At the r2SCAN level, Mo₂ZrSiC₄ (space group P3m1) shows a lattice constant a of 3.428 Å and a lattice constant c of 10.14 Å.